| formula | symmetry | case | functional | remark | result | expt. |
|---|---|---|---|---|---|---|
| Al2CoNi | Fm-3m | - | MACE-MPA-0 (machine-learned potential) | - | formation energy per atom -0.6 eV atom⁻¹ | - |
| Al3GaO6 | R3 | uniaxial strain ∥ [11-20]: -1% | PET-OMAD-S (machine-learned potential) | - | energy relative to the unstrained structure 0.997 meV atom⁻¹; σ (uniaxial, tension positive) -3.609 GPa | - |
| Ge2O8SiZr | C2 | +3% biaxial strain parallel to (001) | DFT-PBEsol | - | theoretical min. direct gap 4.415 eV | - |
| CaIK2N | P4/mmm | - | optB86b-vdW | - | formation energy per atom -0.7 eV atom⁻¹ | - |
| MoW2N3 | I4/mmm | at 2 GPa | DFT (r2SCAN) | - | change in cell volume -0.553 % | - |
| Ga2InN3 | Cm | +2% biaxial strain parallel to (100) | DFT-PBE | - | theoretical min. direct gap 0.298 eV | - |
| Se | P3121 | +3% biaxial strain parallel to (0001) | PBE+D3(BJ) | - | length of lattice vector a 4.188 Å; lattice parameter c 5.053 Å; density 5.126 g/cm3; average nearest-neighbor distance ⟨dNN⟩ 2.427 Å; minimum first-shell coordination distance d_min of Se 2.427 Å; longest Se–neighbour distance in the first coordination sphere 2.427 Å | unstrained Se (hexagonal chains, P3121): density = 4.81 g/cm³ (298 K); unstrained Se (γ, hexagonal, P3121): a = 4.36 Å |
| CdZnTe2 | P3m1 | - | DFT-PBEsol | without LO-TO splitting | highest phonon wavenumber at q = 0 (without LO–TO splitting) 175 cm-1 | - |
| face-centered cubic Ti | - | - | CHGNet 0.3.0 (machine-learned potential) | - | longitudinal wave velocity of the polycrystalline aggregate 4.484 km s⁻¹; polycrystalline shear wave velocity 1.153 km s⁻¹; ΘD (elastic) 151.2 K | Ti (P63/mmc): transverse speed of sound = 3.12 km/s; Ti (hcp, P63/mmc): longitudinal speed of sound = 6.067 km/s (polycrystal, textured rolled and annealed plate); Ti (α, A3, P63/mmc): Debye temperature = 415 K |
| Ba2HfZrO6 | P4/mmm | - | LAK | - | formation energy per atom -3.7 eV atom⁻¹ | - |
| Eu3FeO | Pm-3m | -3% biaxial strain parallel to (110) | PET-OMat-S (machine-learned potential) | - | energy relative to the unstrained structure 12.14 meV atom⁻¹; average of the two in-plane principal stresses (tension taken as positive) -2.523 GPa | - |
| AlGaW6 | Pm-3 | under uniaxial strain of +2.4% in the [110] direction, other dimensions fixed | PET-MAD-S 1.6 (machine-learned potential) | - | energy relative to the unstrained structure 10.05 meV atom⁻¹; σ (uniaxial, tension positive) 8.612 GPa | - |
| GaIn2N5Sc2 | R3m | - | DFT (LDA) | - | frequency of the lowest Γ-point optical mode (negative values denote imaginary frequencies) 79.72 cm-1 | - |
| Al3NP2 | P3m1 | - | MACE-MPA-0 (machine-learned potential) | without LO-TO splitting | highest phonon wavenumber at q = 0 (without LO–TO splitting) 639 cm-1 | - |
| CdSnHg2Se4 | Pmmm | - | PET-MAD-S 1.6 (machine-learned potential) | - | K0 61 GPa | - |
| nevskite (BiSe) | P-3m1 | +1% biaxial strain in the (0001) plane | GFN1-xTB (tight binding) | - | energy relative to the unstrained structure 1.169 meV atom⁻¹; average of the two in-plane principal stresses (tension taken as positive) 0.708 GPa | - |